Simulation summary

Compound  Space group  Case  Theory  Remark  Isotropic ²⁷Al hyperfine coupling a [MHz]  Axial ²⁷Al hyperfine coupling b (A∥ = a + 2b) [MHz]
wurtzite AlN  P63mc  Sc on Al's site next to Y on Al's site, charge -1, spin 1/2, about C1 symmetry, nucleus: Al with 4 N at 1.85 to 1.90 Å, 5.4 Å from the atom with the most spin  DD-PBE0 on HSE06 geometries  rough, as it's sensitive to the k-mesh; the isotropic part lacks core polarization  16.3  0.60
theta-aluminium oxide  -  complex of O-site N and O-site F, charge -1, spin 1/2, on the O site with 3 Al at a mean 1.83 Å and the O site with 4 Al at a mean 1.93 Å, about C1 symmetry, nucleus: Al with 3 O at 1.77 to 1.80 Å and 1 F at 1.82 Å, with the most spin  r²SCAN on HSE06 geometries  this charge is never the stable one; the isotropic part lacks core polarization  469  23.2